ZrNi4Ga [F-43m, No. 216] was studied in LDA, where its mean density of states in a window of roughly ±0.4 eV centred on E_F equals 0.812 states/eV per atom.
TiNb2 [P6_3/mmc, No. 194] was studied in r²SCAN, where its mean density of states in a window of roughly ±0.4 eV centred on E_F equals 1.132 states/eV per atom and its highest Γ-point phonon frequency of the simulation cell equals 290.2 cm-1.
LaY3C8 [Immm, No. 71] was studied in HSE06, where its mean density of states in a window of roughly ±0.4 eV centred on E_F equals 0.244 states/eV per atom, its VRH shear modulus G equals 45.78 GPa, its Hill-averaged Young's modulus equals 121.0 GPa, its highest Γ-point phonon frequency of the simulation cell equals 1745 cm-1, its energy of mixing ΔE_mix (reference states: YC2 and LaC2, both in space group I4/mmm) equals 29.97 meV/atom and its Voigt-Reuss-Hill Poisson ratio ν_VRH equals 0.321.
Within PBEsol, Ba2HgBiSb [P2_1/m, No. 11] is found to have a mean density of states in a window of roughly ±0.4 eV centred on E_F of 0.293 states/eV per atom, a VRH shear modulus G of 14.02 GPa, a Hill-averaged Young's modulus of 36.59 GPa, a highest Γ-point phonon frequency of the simulation cell of 115.2 cm-1, a Voigt-Reuss-Hill Poisson ratio ν_VRH of 0.305 and a v_L (polycrystal) of 2.640 km/s.
Within BEEF-vdW, LaCuIn3 [Fmm2, No. 42] is found to have a mean density of states in a window of roughly ±0.4 eV centred on E_F of 0.420 states/eV per atom.
Within rSCAN, RuCo2NiSi8 [P4/mmm] (+1% biaxial strain in the (001) plane) (remark: doubtful) is found to have a mean density of states in a window of roughly ±0.4 eV centred on E_F of 0.336 states/eV per atom.
Al2Pt [I4/mcm, No. 140] was studied in SCAN+rVV10, where its mean density of states in a window of roughly ±0.4 eV centred on E_F equals 0.370 states/eV per atom.
WPt2Ni [P4/mmm, No. 123] was studied in r2SCAN-L, where its mean density of states in a window of roughly ±0.4 eV centred on E_F equals 1.087 states/eV per atom, its spin polarization around the Fermi energy equals 22.85 % and its largest on-site spin moment equals 0.965 μ_B.
Within r2SCAN+SOC, Ca4Cu4As2BiSb [Imm2, No. 44] is found to have a mean density of states in a window of roughly ±0.4 eV centred on E_F of 0.239 states/eV per atom.
ScAgIn [Pm] was studied in optB88-vdW, where its mean density of states in a window of roughly ±0.4 eV centred on E_F equals 0.732 states/eV per atom.
Within PBEsol, MoNi5 [P4/mmm, No. 123] is found to have a mean density of states in a window of roughly ±0.4 eV centred on E_F of 1.371 states/eV per atom, a spin polarization around the Fermi energy of -41.55 %, a highest Γ-point phonon frequency of the simulation cell of 289.6 cm-1 and a largest on-site spin moment of 0.668 μ_B.
Within PBEsol, Zr6AlGa2C3 [C2/m, No. 12] is found to have a mean density of states in a window of roughly ±0.4 eV centred on E_F of 0.406 states/eV per atom, a VRH shear modulus G of 76.28 GPa, a Hill-averaged Young's modulus of 191.7 GPa, a highest Γ-point phonon frequency of the simulation cell of 591.6 cm-1, an energy of mixing ΔE_mix (reference states: Zr2GaC and Zr2AlC, both in space group R-3m) of 3.792 meV/atom and a Voigt-Reuss-Hill Poisson ratio ν_VRH of 0.257.
Within rVV10, WTiMo2Te8 [Pmm2, No. 25] (pressure: 2 GPa) is found to have a mean density of states in a window of roughly ±0.4 eV centred on E_F of 0.470 states/eV per atom.
Within rev-vdW-DF2, Ru3RhSn8 [P422] (+1% biaxial strain in the (100) plane) is found to have a mean density of states in a window of roughly ±0.4 eV centred on E_F of 0.562 states/eV per atom.
Within PBEsol+SOC, Fe2RuAl3 [P4/mmm, No. 123] is found to have a mean density of states in a window of roughly ±0.4 eV centred on E_F of 1.001 states/eV per atom, a largest on-site spin moment of 0.796 μ_B and a maximum absolute m_orb over all atomic sites of 0.044 μ_B.
In2Al4N5As [Cm, No. 8] was studied in PBEsol, where its mean density of states in a window of roughly ±0.4 eV centred on E_F equals 0.050 states/eV per atom, its VRH shear modulus G equals 61.03 GPa, its Hill-averaged Young's modulus equals 160.2 GPa, its highest Γ-point phonon frequency of the simulation cell equals 725.1 cm-1, its Voigt-Reuss-Hill Poisson ratio ν_VRH equals 0.313 and its empirically estimated Vickers hardness equals 9.215 GPa.